DFT results

1. baddeleyite-type hafnium oxide, hafnium-site cadmium (Cd_Hf), charge -1, spin 1/2, about C1 symmetry, nucleus: Hf with 7 O at 1.98 to 2.31 Å, 4.69 Å from the atom with the most spin: HSE06 hybrid DFT (remark: this charge is never the stable one; the isotropic part lacks core polarization) ¹⁷⁷Hf principal hyperfine coupling constant (smallest in magnitude) 7.08 MHz, ¹⁷⁷Hf A-tensor eigenvalue of intermediate magnitude 7.17 MHz, ¹⁷⁷Hf HFC principal value A_ii (greatest in magnitude) 10.7 MHz